Relaxed structures from a DFT study of Mg in place of Zn paired with Mg in place of Zn at the 180° domain wall on (21-30) in wurtzite ZnO

They can include metastable forms and reference structures, such as a clean host or a free molecule. Learned potentials proposed many of the starting structures, and made any amorphous part.

The defect with the wall at one place (Mg2O108Zn106), relaxed in r2SCAN+rVV10:
216
Lattice="10.3901 0 0 0 8.5351 0 -0.0003 3.0373 28.6637" pbc="T T T"
O 2.864 0.243 0.39
O 8.058 0.243 0.39
Zn 4.893 0.258 0.401
Zn 10.087 0.258 0.402
O 0.265 2.069 0.756
Zn 2.294 2.051 0.759
O 5.461 2.069 0.755
Zn 7.49 2.051 0.76
O 2.86 5.736 1.463
Zn 4.887 5.743 1.478
O 8.055 5.736 1.462
Zn 10.082 5.743 1.478
O 0.286 7.567 1.799
Zn 2.26 7.559 1.785
O 5.481 7.568 1.799
Zn 7.455 7.559 1.785
O 2.88 2.686 2.505
Zn 4.852 2.688 2.499
O 8.076 2.686 2.505
Zn 10.047 2.688 2.5
O 0.284 4.513 2.862
Zn 2.256 4.514 2.851
O 5.478 4.513 2.862
Zn 7.451 4.514 2.852
O 2.877 8.174 3.554
Zn 4.847 8.179 3.561
O 8.071 8.174 3.555
Zn 10.042 8.179 3.56
O 0.28 1.47 3.913
Zn 2.251 1.464 3.912
O 5.475 1.47 3.913
Zn 7.446 1.465 3.913
O 2.877 5.123 4.616
Zn 4.847 5.126 4.621
O 8.071 5.123 4.617
Zn 10.042 5.125 4.621
O 0.279 6.955 4.962
Zn 2.252 6.954 4.959
O 5.474 6.955 4.963
Zn 7.447 6.954 4.961
O 2.876 2.076 5.671
Zn 4.849 2.076 5.673
O 8.071 2.076 5.672
Zn 10.044 2.076 5.673
O 0.279 3.905 6.023
Zn 2.251 3.904 6.022
O 5.474 3.905 6.025
Zn 7.446 3.904 6.024
O 2.877 7.562 6.721
Zn 4.849 7.563 6.725
O 8.071 7.562 6.723
Zn 10.043 7.564 6.722
O 0.279 0.856 7.08
Zn 2.251 0.855 7.078
O 5.473 0.857 7.08
Zn 7.446 0.856 7.08
O 2.876 4.515 7.782
Zn 4.849 4.516 7.785
O 8.071 4.515 7.783
Zn 10.043 4.515 7.782
O 0.279 6.345 8.129
Zn 2.251 6.345 8.13
O 5.473 6.345 8.134
Zn 7.446 6.345 8.134
O 2.876 1.463 8.839
Zn 4.849 1.465 8.841
O 8.07 1.465 8.84
Zn 10.043 1.463 8.841
O 0.279 3.293 9.185
Zn 2.251 3.293 9.186
O 5.473 3.295 9.19
Zn 7.446 3.295 9.19
O 2.877 6.955 9.889
Zn 4.849 6.956 9.894
O 8.07 6.953 9.894
Zn 10.045 6.951 9.889
Zn 2.249 8.781 10.248
Zn 7.447 8.782 10.25
O 0.276 8.782 10.252
O 5.473 8.783 10.25
O 2.877 3.904 10.945
Zn 4.849 3.905 10.95
O 8.069 3.907 10.948
Zn 10.044 3.908 10.941
O 0.275 5.735 11.3
Zn 2.247 5.731 11.289
O 5.469 5.736 11.304
Zn 7.44 5.737 11.308
O 2.876 9.391 12.008
Zn 4.85 9.393 12.013
O 8.07 9.39 12.011
Zn 10.046 9.397 12.02
Zn 2.248 2.686 12.35
O 0.277 2.693 12.355
O 5.473 2.688 12.357
Zn 7.446 2.686 12.354
O 2.861 6.34 13.058
Zn 4.833 6.346 13.06
O 8.088 6.339 13.061
Mg 10.053 6.34 13.054
O 0.269 8.164 13.418
Zn 2.239 8.175 13.413
O 5.47 8.168 13.418
Zn 7.441 8.159 13.411
O 2.879 3.297 14.11
Zn 4.851 3.296 14.122
O 8.073 3.302 14.113
Zn 10.051 3.305 14.123
O 0.266 5.137 14.471
Zn 2.236 5.115 14.471
O 5.47 5.128 14.47
Zn 7.441 5.129 14.474
O 2.882 8.779 15.174
Zn 4.856 8.787 15.187
O 8.075 8.776 15.174
Zn 10.056 8.791 15.193
O 0.26 2.078 15.513
Zn 2.286 2.069 15.497
O 5.456 2.074 15.51
Zn 7.484 2.066 15.493
O 2.837 5.736 16.223
O 8.086 5.745 16.212
Mg 10.08 5.745 16.23
Zn 4.87 5.759 16.212
Zn 7.483 7.546 16.569
O 0.259 7.56 16.584
Zn 2.286 7.56 16.572
O 5.455 7.562 16.582
Zn 0.299 2.687 17.383
O 2.33 2.672 17.365
Zn 5.496 2.691 17.373
O 7.525 2.678 17.361
Zn 2.897 4.48 17.737
O 4.924 4.504 17.722
Zn 8.096 4.486 17.728
O 10.129 4.5 17.729
Zn 0.304 8.175 18.445
O 2.334 8.169 18.437
Zn 5.498 8.175 18.45
O 7.523 8.167 18.432
Zn 2.933 9.99 18.762
O 4.907 10.001 18.771
Zn 8.126 9.99 18.757
O 10.099 9.997 18.777
Zn 0.338 5.114 19.475
O 2.311 5.118 19.48
Zn 5.534 5.122 19.469
O 7.506 5.119 19.472
Zn 2.935 6.946 19.826
O 4.908 6.945 19.835
Zn 8.131 6.947 19.824
O 10.104 6.944 19.835
Zn 0.344 10.608 20.538
O 2.315 10.605 20.531
Zn 5.539 10.609 20.534
O 7.509 10.604 20.527
Zn 2.941 3.895 20.885
O 4.913 3.902 20.881
Zn 8.136 3.895 20.88
O 10.106 3.899 20.889
Zn 0.344 7.556 21.594
O 2.315 7.554 21.592
Zn 5.54 7.558 21.595
O 7.51 7.554 21.589
Zn 2.939 9.384 21.937
O 4.912 9.387 21.939
Zn 8.134 9.385 21.935
O 10.107 9.385 21.942
Zn 0.344 4.508 22.645
O 2.316 4.508 22.643
Zn 5.538 4.508 22.641
O 7.51 4.507 22.639
Zn 2.941 6.336 22.997
O 4.913 6.336 22.999
Zn 8.136 6.335 22.995
O 10.108 6.336 22.999
Zn 0.342 9.994 23.704
O 2.316 9.992 23.701
Zn 5.537 9.994 23.703
O 7.511 9.992 23.7
Zn 2.943 3.285 24.044
O 4.914 3.289 24.049
Zn 8.137 3.286 24.042
O 10.108 3.289 24.051
Zn 0.345 6.948 24.756
O 2.316 6.942 24.757
Zn 5.54 6.948 24.757
O 7.511 6.942 24.756
Zn 2.943 8.769 25.104
O 4.914 8.774 25.11
Zn 8.138 8.769 25.103
O 10.109 8.774 25.112
Zn 0.34 3.898 25.814
O 2.312 3.899 25.804
Zn 5.535 3.898 25.813
O 7.508 3.899 25.803
Zn 2.939 5.723 26.168
O 4.91 5.725 26.163
Zn 8.134 5.723 26.168
O 10.105 5.725 26.164
Zn 0.336 9.388 26.88
O 2.311 9.38 26.867
Zn 5.532 9.389 26.879
O 7.506 9.38 26.866
Zn 2.904 11.204 27.187
O 4.931 11.211 27.203
Zn 8.1 11.204 27.187
O 10.126 11.21 27.204
O 2.331 6.343 27.913
O 7.526 6.343 27.912
Zn 0.302 6.361 27.908
Zn 5.497 6.361 27.908
Zn 2.899 8.154 28.264
O 4.928 8.17 28.276
Zn 8.094 8.155 28.264
O 10.123 8.169 28.276

The defect with the wall at one place (Mg2O108Zn106), relaxed in r2SCAN+rVV10:
216
Lattice="10.3901 0 0 0 8.5351 0 -0.0003 3.0373 28.6637" pbc="T T T"
O 2.863 0.242 0.391
O 8.058 0.242 0.391
Zn 4.892 0.257 0.402
Zn 10.087 0.257 0.403
O 0.265 2.069 0.754
Zn 2.294 2.051 0.758
O 5.46 2.069 0.754
Zn 7.49 2.051 0.758
O 2.86 5.736 1.464
Zn 4.887 5.743 1.479
O 8.055 5.736 1.463
Zn 10.082 5.742 1.478
O 0.285 7.566 1.8
Zn 2.26 7.558 1.786
O 5.481 7.567 1.8
Zn 7.455 7.558 1.786
O 2.88 2.685 2.504
Zn 4.852 2.688 2.498
O 8.076 2.686 2.504
Zn 10.047 2.688 2.498
O 0.283 4.512 2.863
Zn 2.256 4.513 2.852
O 5.478 4.512 2.863
Zn 7.451 4.513 2.853
O 2.877 8.173 3.555
Zn 4.847 8.178 3.561
O 8.071 8.173 3.555
Zn 10.042 8.178 3.561
O 0.279 1.469 3.912
Zn 2.251 1.464 3.911
O 5.475 1.47 3.911
Zn 7.446 1.464 3.912
O 2.877 5.122 4.617
Zn 4.847 5.125 4.622
O 8.071 5.122 4.618
Zn 10.042 5.124 4.622
O 0.279 6.954 4.963
Zn 2.252 6.953 4.96
O 5.474 6.954 4.964
Zn 7.447 6.953 4.962
O 2.876 2.075 5.67
Zn 4.849 2.076 5.671
O 8.071 2.075 5.67
Zn 10.044 2.076 5.671
O 0.279 3.904 6.025
Zn 2.252 3.904 6.024
O 5.474 3.904 6.026
Zn 7.446 3.904 6.025
O 2.877 7.561 6.722
Zn 4.849 7.562 6.726
O 8.071 7.561 6.725
Zn 10.043 7.563 6.724
O 0.279 0.855 7.078
Zn 2.251 0.854 7.076
O 5.474 0.856 7.078
Zn 7.446 0.855 7.078
O 2.877 4.514 7.783
Zn 4.849 4.514 7.786
O 8.071 4.514 7.784
Zn 10.043 4.514 7.784
O 0.279 6.344 8.131
Zn 2.252 6.343 8.131
O 5.474 6.344 8.135
Zn 7.446 6.343 8.135
O 2.876 1.464 8.836
Zn 4.849 1.466 8.838
O 8.071 1.466 8.837
Zn 10.043 1.463 8.839
O 0.279 3.292 9.189
Zn 2.251 3.292 9.189
O 5.473 3.295 9.192
Zn 7.446 3.295 9.193
Zn 10.046 6.948 9.892
O 2.877 6.953 9.891
Zn 4.849 6.953 9.896
O 8.07 6.951 9.896
O 0.276 8.781 10.248
Zn 2.248 8.781 10.243
O 5.474 8.782 10.245
Zn 7.447 8.781 10.246
O 2.877 3.903 10.948
Zn 10.044 3.908 10.944
Zn 4.849 3.905 10.953
O 8.07 3.907 10.952
O 0.276 5.735 11.305
Zn 2.248 5.731 11.292
O 5.469 5.735 11.307
Zn 7.441 5.736 11.312
O 2.876 9.393 12.002
Zn 4.849 9.393 12.005
O 8.07 9.391 12.005
Zn 10.045 9.398 12.013
O 0.277 2.691 12.359
Zn 2.25 2.686 12.357
O 5.473 2.686 12.36
Zn 7.447 2.685 12.361
O 2.86 6.341 13.063
Zn 4.835 6.343 13.068
O 8.088 6.34 13.067
Mg 10.054 6.339 13.06
O 0.269 8.167 13.412
Zn 2.24 8.179 13.408
O 5.47 8.171 13.411
Zn 7.442 8.163 13.407
O 2.875 3.291 14.117
Zn 4.847 3.297 14.119
O 8.071 3.296 14.12
Zn 10.047 3.304 14.122
O 0.265 5.136 14.479
Zn 2.235 5.112 14.469
O 5.467 5.125 14.474
Zn 7.437 5.125 14.47
O 2.88 8.785 15.166
Zn 4.853 8.783 15.176
O 8.074 8.781 15.167
Zn 10.053 8.787 15.182
O 0.281 2.079 15.529
Zn 2.253 2.074 15.533
O 5.478 2.075 15.525
Zn 7.452 2.071 15.53
O 2.869 5.728 16.232
Zn 4.845 5.737 16.243
O 8.094 5.728 16.231
Mg 10.056 5.73 16.251
Zn 7.477 7.546 16.549
O 0.258 7.551 16.566
Zn 2.284 7.559 16.552
O 5.452 7.557 16.566
O 2.864 2.689 17.277
Zn 4.893 2.706 17.272
O 8.056 2.692 17.277
Zn 10.089 2.708 17.283
O 0.266 4.518 17.642
Zn 2.295 4.498 17.637
O 5.455 4.518 17.637
Zn 7.481 4.506 17.621
Zn 0.299 8.179 18.424
O 2.33 8.164 18.419
Zn 5.493 8.177 18.429
O 7.521 8.161 18.416
Zn 2.898 9.972 18.79
O 4.927 9.989 18.785
Zn 8.09 9.97 18.786
O 10.119 9.986 18.788
Zn 0.307 5.122 19.507
O 2.335 5.122 19.495
Zn 5.498 5.127 19.506
O 7.524 5.121 19.488
Zn 2.932 6.945 19.815
Zn 8.127 6.943 19.813
O 10.102 6.95 19.825
O 4.907 6.952 19.828
Zn 0.338 10.606 20.532
O 2.311 10.605 20.537
Zn 5.535 10.607 20.53
O 7.507 10.604 20.534
Zn 2.937 3.897 20.882
O 4.909 3.896 20.89
Zn 8.13 3.898 20.875
O 10.103 3.896 20.893
Zn 0.344 7.562 21.587
O 2.315 7.559 21.585
Zn 5.54 7.563 21.589
O 7.511 7.557 21.583
Zn 2.941 9.383 21.944
O 4.912 9.389 21.944
Zn 8.136 9.383 21.942
O 10.107 9.387 21.946
O 2.316 4.506 22.646
Zn 5.54 4.509 22.649
O 7.51 4.506 22.642
Zn 0.345 4.509 22.651
Zn 2.94 6.337 22.989
O 4.913 6.338 22.992
Zn 8.135 6.336 22.988
O 10.108 6.338 22.992
Zn 0.342 9.994 23.706
O 2.315 9.993 23.705
Zn 5.537 9.994 23.706
O 7.51 9.992 23.703
Zn 2.943 3.287 24.047
Zn 8.137 3.287 24.044
O 4.913 3.29 24.052
O 10.108 3.289 24.053
Zn 0.344 6.948 24.751
O 2.316 6.942 24.752
Zn 5.539 6.948 24.752
O 7.511 6.941 24.751
Zn 2.943 8.767 25.106
O 4.913 8.773 25.112
Zn 8.138 8.767 25.105
O 10.108 8.773 25.113
Zn 0.34 3.898 25.817
O 2.312 3.899 25.807
Zn 5.535 3.898 25.817
O 7.507 3.899 25.805
Zn 2.938 5.724 26.165
O 4.91 5.726 26.16
Zn 8.133 5.724 26.165
O 10.105 5.726 26.16
Zn 0.336 9.387 26.881
O 2.31 9.379 26.868
Zn 5.532 9.388 26.88
O 7.506 9.379 26.867
Zn 2.904 11.203 27.189
O 4.931 11.21 27.205
Zn 8.099 11.204 27.188
O 10.126 11.209 27.205
O 2.33 6.343 27.911
O 7.525 6.342 27.91
Zn 0.301 6.361 27.906
Zn 5.496 6.361 27.906
Zn 2.899 8.153 28.265
O 4.928 8.169 28.277
Zn 8.093 8.154 28.265
O 10.122 8.168 28.277
